Computed values

| crystal | system | method | remark | result |
|---|---|---|---|---|
| amorphous In-Zn-O with In:Zn = 2:1 | O atom (bonded to 2 In and 2 Zn; 3.90 Å from the defect) at an O vacancy holding one H (charge -1; as H on metal; the missing O was bonded to 3 In; nearest metals In at 1.9 Å, In at 2.0 Å, In at 2.7 Å, Zn at 3.0 Å and Zn at 3.1 Å) | LAK on r2SCAN geometries | such values missed their lab check; a learned potential made the glass; it may ionize in a larger cell; metals trap two of the electrons, and in HSE06 such forms are almost never as stable as charge +1 | ¹⁷O quadrupole coupling C_Q (eQV_zz/h) 1.78 MHz |
| antipolar o-HfO<sub>2</sub> (Pbca) with 12.5% of cation sites occupied by Al and 6.25% by W | no applied stress, one SQS realization with cell contents Hf<sub>26</sub>Al<sub>4</sub>W<sub>2</sub>O<sub>64</sub> | DFT-r2SCAN | not checked against measurements | min(a<sub>pc</sub>, b<sub>pc</sub>, c<sub>pc</sub>) 4.960 Å; second-longest pseudocubic lattice parameter 5.020 Å; largest pseudocubic lattice parameter 5.183 Å |